DFT results

Formula, Space group, System, Method, Remark, Result
Sn4GeSeTe4, R3m, at 3 GPa, DFT (PBE), -, unit-cell parameter a 4.332 Å; c lattice constant 53.41 Å; mass per unit volume 6.525 g/cm³; average distance from each atom to its closest neighbor 3.004 Å; minimum distance from Te to its nearest neighbors 2.925 Å; largest Te–ligand distance in the first coordination shell 3.194 Å
LaAg2Mg, Fm-3m, -, PET-OMat-S (machine-learned potential), -, elastic stiffness c11 71.80 GPa; elastic stiffness c12 48.03 GPa; elastic stiffness c44 -0.15 GPa
ZnHgCdTe3, Cc, -, DFT (r2SCAN), doubtful: it includes the strain energy of another functional's geometry, relative energy vs. the Cm ordering with 71% heteroatomic pairs -0.121 meV per atom
NbTiHfN3, P3m1, -, PET-MAD-S 1.6 (machine-learned potential), -, lowest optical phonon frequency at Γ (imaginary shown as negative) 110.6 1/cm